short-circuited SrRuO3/BaTiO3/SrRuO3 (001) capacitor with a tetragonal P4mm film and SrO-terminated electrodes, 13 cation planes thick, ending in TiO2, cubic perovskite SrRuO3 strained to fit the film, abrupt single-domain model, planes counted from the interface that the polarization points away from by r2SCAN+rVV10 (remark: not checked against measurements) → out-of-plane polar cation-anion offset in cation plane 13 0.03 Å